1. Nb5Pd4As4(110) slab [I4/m, No. 87], film thickness 14.8 Å: HSE06 hybrid DFT work function 4.18 eV